First-principles data

According to r²SCAN+SOC, a (11-20) slab of trigonal Cu2Ga2LaMg (P-3m1, no. 164) (8.5 Å thick film) has a vacuum work function of 3.8 eV.

At the PBEsol level, tetragonal SeTi3 (I-4, no. 82) shows a lowest q = 0 optical phonon frequency ν_opt (minus sign if imaginary) of 92.42 cm⁻¹.

According to HSE06, S incorporated on the Se sublattice in a sheet of BiBrSe (substituted fraction x = 1/12) has a calculated largest Eg near the Fermi energy of 2.275 eV and a calculated E_gap (HOMO-LUMO) of 2.275 eV.

At the GFN1-xTB (tight binding) level, monoclinic NbS3Se5W3 (Pm, no. 6) shows an electronic DOS in a window of about ±0.4 eV centered on the Fermi energy of 0.335 states/eV per atom.

At the PBEsol level, rhombohedral Ba3O9Sc4 (R-3m, no. 166) shows a bulk modulus of 130 GPa.

At the PBEsol0 level, cubic CdS (F-43m, no. 216) shows a bulk modulus of 67 GPa. In the lab, CdS (hexagonal, P63mc) shows a bulk modulus of 59 GPa (293 K, polycrystal average from single-crystal data).

According to PBEsol, rhombohedral AgK2Rb3Sb2 (R-3m, no. 166) (remark: doubtful) has a reciprocal of the direction-averaged inverse hole effective mass of 0.974 m₀.

According to r2SCAN, Sc5Sb4Te (I4/mmm) has a lattice parameter a of 4.164 Å, a c-axis length of 29.45 Å, a crystal density of 5.459 g cm⁻³, an average distance from each atom to its closest neighbor of 2.919 Å and an average bond length from Sb to its 6 closest atoms of 2.940 Å.

According to HSE06, a neutral vacant N site (5-fold site) in rhombohedral Hf3N8TaZr3 (R-3m, no. 166) (30-atom supercell) has an electronic DOS in a window of about ±0.4 eV centered on the Fermi energy of 0.228 states/eV per atom.

At the BLYP level, monoclinic AlAsIn2PSb (Pm, no. 6) (remark: doubtful: it includes the strain energy of another functional's geometry) shows a ΔH_mix relative to In2AlPAs2 (Pm) and In2AlPSb2 (Pm) of 3.375 meV/atom.

According to PBEsol, a (10-10) slab of hexagonal AlCo3Zr2 (P6_3/mmc, no. 194) (8.7 Å thick film) has a vacuum work function of 3.9 eV.

According to r²SCAN+D3(BJ)-ATM, N incorporated on the O sublattice (site 2 of 2) in rhombohedral O6VY3 (R-3, no. 148) (substituted fraction x = 1/24) (remark: doubtful: it includes the strain energy of another functional's geometry) has a substitution energy E_sub of 3.4 eV.

At the AM05 level, orthorhombic Ba2CuO3 (Immm, no. 71) shows an electronic DOS in a window of about ±0.4 eV centered on the Fermi energy of 0.124 states/eV per atom.

At the HSE12 level, a (010) slab of monoclinic BiSe6Sn5 (C2/m, no. 12) (12.4 Å thick film) shows a calculated band gap of 0.0 eV.

At the HSEsol+SOC level, Mg3YScCo2 (C2/m) shows an electronic DOS in a window of about ±0.4 eV centered on the Fermi energy of 0.419 states/eV per atom.

At the r²SCAN+rVV10 level, a neutral vacant Co site in tetragonal BiCo2GaNb2 (I-42d, no. 122) (supercell size: 24 atoms, reference: pure elements) shows a defect formation energy of 2.4 eV.

According to HSE06, a (110) slab of tetragonal C5Ta2VW2 (I4/mmm, no. 139) (8.7 Å thick film) has a vacuum work function of 3.9 eV.

According to PET-OMat-S (machine-learned potential), a (11-20) slab of rhombohedral As2PtRb4 (R-3m, no. 166) (14.5 Å thick film) has a surface energy of 0.2 J/m2.

According to PET-MAD-S 1.6 (machine-learned potential), a (100) slab of orthorhombic Ga2NTa4 (Pbam, no. 55) (7.2 Å thick film) has a surface energy of 2.6 J/m2.

According to optB88-vdW, Ta incorporated on the Pt sublattice in rhombohedral PtTe (R-3m, no. 166) (substituted fraction x = 1/14) (remark: doubtful: it includes the strain energy of another functional's geometry) has a substitution energy E_sub of -0.3 eV.

At the LDA level, a neutral vacant Sb site in hexagonal N2SSbTi4 (P-6m2, no. 187) (supercell size: 32 atoms, reference: pure elements) (remark: doubtful: it includes the strain energy of another functional's geometry) shows a defect formation energy of 1.8 eV.

At the HSE06 level, Mn incorporated on the Mo sublattice (next to 6 Ge and 4 Si) in monoclinic Ge3Mo2Si3W (Cm, no. 8) (substituted fraction x = 1/6) shows an electronic DOS in a window of about ±0.4 eV centered on the Fermi energy of 0.144 states/eV per atom, a degree of spin polarisation around EF of -31.38 %, a net μ_spin per cell of 2.928 Bohr magnetons and a maximum local spin moment of 3.531 Bohr magnetons.

At the HSE06 level, BeCdHgS3 (P3m1) shows a lattice parameter a of 3.914 Å, a c-axis length of 9.838 Å, a crystal density of 5.321 g cm⁻³, an average distance from each atom to its closest neighbor of 2.317 Å and a minimum interatomic distance of 2.044 Å.

At the r2SCAN level, a (11-20) slab of rhombohedral NiO6Y2Zn (R-3, no. 148) (10.9 Å thick film) shows a calculated band gap of 0.8 eV.